First-principles data

B2 titanium monoaluminide by PBEsol (remark: doubtful: it includes the strain energy of another functional's geometry) => E − E(CuPt-type) -82.95 meV per atom
TiMg (P-6m2, #187) by EAM (force field) => E − E(CuPt-type) 2.80 meV per atom
CuPt (Pm-3m) by EAM (force field) => E − E(CuPt-type) 50.00 meV per atom
NiCu (P-6m2, #187) by PBE (remark: doubtful: it includes the strain energy of another functional's geometry) => E − E(CuPt-type) 14.04 meV per atom
WCu (Pm-3m, #221) by MACE-MPA-0 (machine-learned potential) => E − E(CuPt-type) 147.5 meV per atom
L10 iron palladium (P4/mmm, #123) by r2SCAN+rVV10 (remark: doubtful: it includes the strain energy of another functional's geometry) => E − E(CuPt-type) -92.84 meV per atom
L10 NiFe by PET-OMat-S (machine-learned potential) => E − E(CuPt-type) -56.36 meV per atom
L10 CoPt by MACE-MPA-0 (machine-learned potential) => E − E(CuPt-type) -53.79 meV per atom
RhCo (P-6m2) by PET-OMat-S (machine-learned potential) => E − E(CuPt-type) -29.98 meV per atom
NiPt (Pm-3m, #221) by r2SCAN (remark: doubtful: it includes the strain energy of another functional's geometry) => E − E(CuPt-type) 87.66 meV per atom
AuAg (Pm-3m, #221) by PET-OMat-S (machine-learned potential) => E − E(CuPt-type) 7.97 meV per atom
CoFe (Cmmm, #65) by AM05 (remark: doubtful: it includes the strain energy of another functional's geometry) => E − E(CuPt-type) -66.44 meV per atom